[PBEsol+DMFT] ScPd2Ni (P4/mmm), point defect Ni_{Sc}⁰, 32-atom supercell: largest lasting moment of a d shell in the paramagnet = 0.582 μB, largest instantaneous moment of a d shell = 1.042 μB
[hybrid DFT (HSE06)] CaRu2As2 (I4/mmm), (100) slab, 8.3-Å-thick slab: work function = 4.17 eV
[PBEsol+SOC] H2MnOCl2 (Pnma), (100) slab, 4.4-Å-thick slab: largest spin moment on one atom = 4.457 μB, largest orbital moment on one atom, in size = 0.002 μB
[BLYP] V4Cr3 (Cm), (010) slab, 7.2-Å-thick slab: density of states within about 0.2 eV of the Fermi level = 1.251 states/eV per atom
[vdW-DF-cx] MgAsP (Pna21): mean electron mass = 0.48 m_e
[hybrid DFT (HSE06)] CsHg2GaSe4 (I222), (010) surface, 12.4 Å film: surface energy = 0.09 J/m2
[SOGGA11] ordered In0.5Ga0.5As0.5Sb0.5 (P2221), point defect Bi_{Sb}, 1 of 8 replaced (remark: doubtful: it includes the strain energy of another functional's geometry): substitution energy = 0.31 eV
[DFT-PBEsol] Ta11W (Cmmm): elastic Debye temperature = 269.3 K
[DFT (LDA)] ordered PbSe0.4Te0.6 (Immm), (100) slab, 8.9-Å-thick slab (remark: doubtful: the cells may differ in a second way, such as a distortion that only some of them made, so their differences needn't come from the stated change): ionization energy = 4.85 eV
[DFT-PBEsol] CaCu2O3 (Pmmn), Rh substituting for Cu, 25% Rh: density of states within about 0.4 eV of the Fermi level = 0.434 states/eV per atom
[hybrid DFT (HSE06)] La2Ir3RhSi4 (C222), point defect In_{Si} (next to 4 Ir and 1 Si), 1 of 12 replaced: density of states within about 0.4 eV of the Fermi level = 0.289 states/eV per atom
[HISS] La6CoTe2 (P31m), Ba substituting for La (13-fold site), 1 in 18: density of states within about 0.4 eV of the Fermi level = 0.807 states/eV per atom